Compound, System, Functional, Remark, Result
clean Ru(0001), "methoxo(methyl)bis(methylcyclopentadienyl)hafnium adsorbed on a full inhibitor layer of butanal (bound by butanal → C4H7O* + ½ H2; 3.8 per nm²), less one molecule per cell,, in-plane cell area 1.57 nm², pressure of the gas 10 Pa", transition-state theory on optB88-vdW//r2SCAN+rVV10, not checked against measurements; with estimated vibrations, "base-10 logarithm of the equilibrium fractional coverage of the intact adsorbate at 250 °C, without reactions -3.5"
"TiN(111) covered by a complete O layer continuing the N sublattice, with H on one third of the O atoms", "HfI4 adsorbed, in-plane cell area 0.93 nm², pressure of the gas 10 Pa", transition-state theory on rev-vdW-DF2//r2SCAN+rVV10, not checked against measurements, "base-10 logarithm of the equilibrium fractional coverage of the intact adsorbate at 250 °C, without reactions -3.3"
amorphous SiO2 with 4.1 OH per nm², "MoO2Cl2 adsorbed on a full inhibitor layer of (dimethylamino)trimethylsilane (bound by SiMe3(NMe2) + H* → SiC3H9* + C2H7N; 2.8 per nm²), less one molecule per cell,, 1.45 nm² cell, gas at 10 Pa", transition-state theory on ωB97M-V//r2SCAN+rVV10, not checked against measurements; one patch of a glass that a learned potential made; the slab has a lower form; with estimated vibrations, "base-10 logarithm of the equilibrium fractional coverage of the intact adsorbate at 400 °C, without reactions -9.3"
a-Al2O3 slab with 7.2 surface OH per nm², "bis(tert-butylimido)bis(dimethylamido)molybdenum adsorbed on a full inhibitor layer of butylphosphonic acid (bound by BuPO3H2 + OH* → PC4H10O3* + H2O; 5.4 per nm²), in-plane cell area 1.11 nm², pressure of the gas 10 Pa", transition-state theory on optB88-vdW//r2SCAN+rVV10, not checked against measurements; crowded by its periodic images; one patch of a glass that a learned potential made; the reference layer relaxed to a lower form; the slab has a lower form; with estimated vibrations, "base-10 logarithm of the equilibrium fractional coverage of the intact adsorbate at 250 °C, without reactions -5.7"
clean W(110), "HfCl4 adsorbed on a full inhibitor layer of (dimethylamino)dimethyl(octyl)silane (bound by SiMe2(nOct)(NMe2) → SiC11H26N* + CH3*; 1.3 per nm²), less one molecule per cell,, in-plane cell area 1.48 nm², pressure of the gas 10 Pa", transition-state theory on rev-vdW-DF2//r2SCAN+rVV10, not checked against measurements; with estimated vibrations, "base-10 logarithm of the equilibrium fractional coverage of the intact adsorbate at 250 °C, without reactions 0.0"
β-Si3N4(0001) with 6.0 OH/nm² and 6.0 NH/nm², "tetrakis(tert-butoxo)hafnium adsorbed, in-plane cell area 1.50 nm², pressure of the gas 10 Pa", transition-state theory on optB88-vdW//r2SCAN+rVV10, not checked against measurements; the slab has a lower form, "base-10 logarithm of the equilibrium fractional coverage of the intact adsorbate at 250 °C, without reactions -5.2"
a-HfO2 slab with 6.7 surface OH per nm², "C6H6 adsorbed, in-plane cell area 1.19 nm², pressure of the gas 10 Pa", transition-state theory on optB88-vdW//r2SCAN+rVV10, not checked against measurements; one patch of a glass that a learned potential made, "base-10 logarithm of the equilibrium fractional coverage of the intact adsorbate at 250 °C, without reactions -4.2"